GGA-PBEsol predicts that the neutral point defect Mo_{Cu} in Mo₅CuAl₂ (space group P-4m2) (32-atom supercell, elemental reference states) has a formation energy of -1.6 eV.

GGA-PBEsol gives the neutral point defect V_{Cl} in Ba₃In₂O₅Cl₂ (space group I4/mmm) (24-atom supercell, elemental reference states) a formation energy of 3.9 eV.

r²SCAN predicts that a neutral Mg-on-Cu antisite in Ca2Mg2CuP3 (space group P63/mmc) (48-atom cell, from the pure elements) has a formation energy of 1.0 eV.

r²SCAN predicts that a neutral Sr vacancy (9-fold site) in Sr3Mn2O7 (space group I4/mmm) (48-atom cell, from the pure elements) (remark: not the ground state) has a formation energy of 8.8 eV.

r2SCAN+rVV10 gives a neutral Rb interstitial in Rb2Mn3Se4 (space group Ibam) (36-atom cell, from the pure elements) (remark: not the ground state; doubtful: it includes the strain energy of another functional's geometry) a formation energy of 1.1 eV.

HSE gives the neutral point defect V_{Si} (5-fold site) in La₂Ir₄GaSi₃ (space group P-4m2) (30-atom supercell, elemental reference states) (remark: doubtful: it includes the strain energy of another functional's geometry) a formation energy of 3.6 eV.

GGA-PBEsol gives the neutral point defect Ti_{Hf} in HfTi₂SiO₈ (space group Cmm2) (48-atom supercell, elemental reference states) a formation energy of 0.9 eV.

PET-OMAD-S (machine-learned potential) gives the neutral point defect Bᵢ in Zr₃RuZn₂ (space group P-3m1) (36-atom supercell, elemental reference states) a formation energy of 0.1 eV.

HSE gives a neutral S vacancy (4-fold site) in Pb4S3Te (space group Cm) (32-atom cell, from the pure elements) (remark: doubtful: it includes the strain energy of another functional's geometry) a formation energy of 2.1 eV.

r2SCAN+rVV10 gives a neutral Al vacancy (13-fold site) in YMn2Al5 (space group I4/mmm) (32-atom cell, from the pure elements) (remark: doubtful: it includes the strain energy of another functional's geometry) a formation energy of 2.4 eV.

r²SCAN gives the neutral point defect V_{Y} (site 2 of 3) in Y₆RuI₁₀ (space group P-1) (34-atom supercell, elemental reference states) a formation energy of 1.9 eV.

r²SCAN gives a neutral Ca vacancy in Ba3CaGa3 (space group P63/mmc) (42-atom cell, from the pure elements) a formation energy of 0.2 eV.

HSE gives the neutral point defect V_{Na} in ordered Na₀.₅Li₀.₅BeAs (space group P-3m1) (54-atom supercell, elemental reference states) (remark: doubtful: it includes the strain energy of another functional's geometry) a formation energy of 2.5 eV.

SevenNet-0 (machine-learned potential) gives the neutral point defect Sb_{In} (site 7 of 8) in ordered InP₀.₅As₀.₂₅Sb₀.₂₅ (space group Pm) (32-atom supercell, elemental reference states) a formation energy of 0.9 eV.

HSE predicts that a neutral Ni vacancy (site 1 of 2) in PtNi2Ga (space group I-4m2) (32-atom cell, from the pure elements) (remark: doubtful: it includes the strain energy of another functional's geometry) has a formation energy of 0.9 eV.

optPBE-vdW predicts that the neutral point defect V_{Rh} (site 1 of 2) in Rh₄PtAl₅ (space group P4/mmm) (40-atom supercell, elemental reference states) (remark: doubtful: it includes the strain energy of another functional's geometry) has a formation energy of 1.9 eV.

MS1 predicts that a neutral Hf vacancy in HfTiZnGa (space group I-4m2) (32-atom cell, from the pure elements) (remark: doubtful: it includes the strain energy of another functional's geometry) has a formation energy of 1.9 eV.

vdW-DF2 predicts that the neutral point defect Pd_{Hf} (6-fold site) in Hf₃Pt₂PdZnIn₂ (space group Cm) (27-atom supercell, elemental reference states) (remark: doubtful: it includes the strain energy of another functional's geometry) has a formation energy of 0.7 eV.

r²SCAN gives the neutral point defect Co_{Ti} (12-fold site) in Ti₂NbCo₃ (space group Imma) (24-atom supercell, elemental reference states) a formation energy of 0.1 eV.

r²SCAN predicts that the neutral point defect V_{Ge} (next to 2 C) in Ge₃C₂ (space group Imm2) (in the germanium-rich limit, using a cell of 30 atoms) has a formation energy of 0.8 eV.

r²SCAN gives the neutral point defect Ag_{Au} (site 4 of 5) in PdAu₁₂Ag₃ (space group P4/mmm) (32-atom supercell, elemental reference states) a formation energy of -0.1 eV.

r²SCAN predicts that a neutral P vacancy (site 1 of 2) in Cs3KAu2P2 (space group Pm) (32-atom cell, from the pure elements) has a formation energy of 2.9 eV.

PET-OMAD-S (machine-learned potential) predicts that a neutral Mg vacancy in MgZr3Rh4 (space group R-3m) (32-atom cell, from the pure elements) has a formation energy of 2.1 eV.

GGA-PBEsol gives the neutral point defect V_{B} (site 2 of 5) in LiB₆C (space group Amm2) (64-atom supercell, elemental reference states) a formation energy of 5.4 eV.

r²SCAN predicts that a neutral Ti-on-Pd antisite in TiPdZnAl (space group F-43m) (32-atom cell, from the pure elements) has a formation energy of 1.1 eV.

r2SCAN+D3(BJ)-ATM gives the neutral point defect V_{Rb} in RbBe₄As₃ (space group P4/mmm) (32-atom supercell, elemental reference states) a formation energy of 2.4 eV.

vdW-DF2 predicts that the neutral point defect V_{Ga} (5-fold site) in La₂Au₄Ga₃Sb (space group P-4m2) (30-atom supercell, elemental reference states) (remark: doubtful: it includes the strain energy of another functional's geometry) has a formation energy of -0.6 eV.

OFR2 gives the neutral point defect V_{Ti} (site 1 of 3) in Ti₂Se₃ (space group P-31c) (in the titanium-rich limit, using a cell of 40 atoms) (remark: doubtful: it includes the strain energy of another functional's geometry) a formation energy of 2.5 eV.

MACE-MPA-0 (machine-learned potential) gives a neutral Y vacancy (site 3 of 3) in Y5S7 (space group C2/m) (36-atom cell, S-rich) a formation energy of -1.4 eV.

WC gives a neutral Hg-on-Mg antisite in MgHg2STe2 (space group Cm) (36-atom cell, from the pure elements) (remark: doubtful: it includes the strain energy of another functional's geometry) a formation energy of 1.7 eV.

MACE-MPA-0 (machine-learned potential) predicts that the neutral point defect Hᵢ in CsKPdH₄ (space group I-4m2) (56-atom supercell, elemental reference states) has a formation energy of 0.4 eV.

vdW-DF2 gives the neutral point defect V_{Sb} (site 2 of 3) in ordered GaP₀.₁₂₅As₀.₅Sb₀.₃₇₅ (space group R3m) (48-atom supercell, elemental reference states) (remark: doubtful: it includes the strain energy of another functional's geometry) a formation energy of 0.2 eV.